Computed values

At the r2SCAN level, BaPt₅In₂ (space group Imm2) shows a theoretical bandgap energy of 0.0 eV.

At the HSE06 level, YMnFeO₄ (space group P2/m) shows a theoretical bandgap energy of 1.4 eV.

According to r2SCAN+U, V₃O₄F (space group Cc) has a theoretical bandgap energy of 1.1 eV.

At the DD-r2SCANH with spin-orbit coupling level, LaMgInTe₄ (space group I4̄) shows a theoretical bandgap energy of 1.7 eV.